DFT results

- beta-Si3N4 [P63/m], +3.6% uniaxial strain along [1-100]: HSE06@PBE calculated electronic band gap 5.74 eV; vs experiment: unstrained Si3N4 (amorphous): band gap = 5.0 eV (approximate value)
- cubic BaTiO₃, +1.5% biaxial strain in the (110) plane, other dimensions held: PBEsol calculated electronic band gap 1.62 eV; vs experiment: unstrained BaTiO3 (Pm-3m): band gap = 3.41 eV (thermal gap from high-temperature equilibrium conductivity (above 600 C), conductivity minimum vs PO2)
- Y3Sc2AlN6 [P3m1], -2% biaxial strain in the (0001) plane: PBE calculated electronic band gap 0.16 eV
- KBa₂Nb₃O₉ [P3̄m1]: PBEsol calculated electronic band gap 0.00 eV